Formula & Symmetry & Method & Result \\
\hline
Co3C2 & P-3m1, No. 164 & r²SCAN & maximum local magnetic moment 1.98 μB; magnitude of the spin polarisation of the Fermi-level density of states 59 % \\
FeRhO2(SO4) & C2, No. 5 & r²SCAN+U+rVV10 & maximum local magnetic moment 3.59 μB; magnetization 0.00 T; energy by which FM order is favored over the best competing order -19 meV per magnetic atom \\